Computed values

When L10 CuAu (space group No. 123) is calculated with DFT-r2SCAN, the Vzz(Au) is 6.28 ×10²¹ V/m² and the η of the EFG at Au is 0.00. We ran HSE06 + spin-orbit coupling on Al1 Fe1 Hf1 Ir1 (space group No. 216) and found that its intrinsic Seebeck coefficient at 900 K is 242 μV/K. When conduction-band electrons in Al6 O11 Sr2 (space group No. 58) is calculated with HSE06 + spin-orbit coupling, the thermopower S with 1e+18 carriers/cm³ at 300 K is -387 μV/K, the thermopower S with 1e+19 carriers/cm³ at 300 K is -198 μV/K and the thermopower S with 1e+20 carriers/cm³ at 300 K is -60 μV/K. When amorphous As0.21Te0.64Se0.15 is calculated with r²SCAN with HSE06's shift, the computed Eg (Tauc) is 0.942 eV and the refractive index (1550 nm) is 3.696. We ran r²SCAN shifted to the HSE06 gap on S1 Se7 Y4 (space group No. 1) and found that its coefficient of direct absorption for 589 nm light is 49 per μm. When interstitial Ca in beta-Ca2SiO4 (space group P21/c) (in the growth that favours it most) is calculated with r²SCAN with HSE06 band edges, the formation energy at the VBM for charge state +1 is 1.18 eV. We ran DFT-HSE06 on interstitial H in TiGeTe6 (space group C2/m) (remark: further charges may be stable) and found that its (+1/-1) transition level above the valence band is 0.47 eV and its (+1/-1) transition level below the conduction band is 0.09 eV. We ran r²SCAN + spin-orbit coupling on Ni1 Pt6 Sb1 (space group No. 69) and found that its magnetocrystalline anisotropy K is 0.78 MJ/m³ and its magneto-crystalline anisotropy energy E_MCA is 0.60 meV per magnetic atom. We ran revTPSS on half-Heusler TiCoSb and found that its ΔEf is -0.7 eV atom⁻¹. We ran DFT-r2SCAN on Al3 Hf2 Pt1 (space group No. 166) and found that its η of the EFG at Al is 0.78. We ran r²SCAN+rVV10 on Hg1 S4 Sn1 Tl2 (space group No. 121) and found that its η of the EFG at Tl is 0.18, its Vzz(Hg) is -13.9 ×10²¹ V/m², its η of the EFG at Hg is 0.00, its absolute value of the nuclear quadrupole coupling constant of mercury is 130 MHz and its highest NQR transition frequency for Hg is 65.2 MHz. We ran DFT-r2SCAN on Rb3Li2HgF8 (space group P-3m1) and found that its magnon stiffness constant D is 404 meV Å² and its exchange stiffness constant is 0.68 pJ/m. When a rhombohedral Sb2TeSe2(0001)/rhombohedral NaErS2(0001) stack is calculated with r²SCAN+rVV10 with HSE06 band edges (remark: 4f levels left out; this method missed its lab check), the valence band discontinuity ΔEv (positive if higher in Sb2TeSe2) is -0.35 eV. We ran r²SCAN+rVV10 shifted to the HSE06 gap on C22H12N4 (space group No. 2) and found that its refractive index at a wavelength of 589 nm is 3.58. When C4 Zr5 (space group No. 166) is calculated with DFT-r2SCAN, the net spin moment is 0.0 μB per atom. We ran DFT-r2SCAN on Ti3Ir2In3 (space group P-62m) and found that its absolute value of the nuclear quadrupole coupling constant of iridium is 218 MHz and its highest NQR transition frequency for Ir is 109 MHz.